According to PBEsol, a (010)-oriented surface of monoclinic Ni$_{2}$AlP (P2$_{1}$/c) (10.9 Å slab) has an E$_{surf}$ of 1.69 J m⁻².

According to HSE06, hexagonal ScPd$_{6}$Ge$_{2}$ (P$\bar{6}$2m) has an E$_{f}$ of -0.75 eV/atom.

According to vdW-DF3-opt2, the (10-10) surface of Nb6CN2 (P-31m) (4.6 Å film) (remark: doubtful: it includes the strain energy of another functional's geometry) has an E$_{surf}$ of 2.83 J m⁻².

At the HSE06 level, a (001)-oriented surface of tetragonal MgHf$_{4}$N$_{5}$ (I4/m) (8.9 Å slab) shows a work function Φ of 1.57 eV.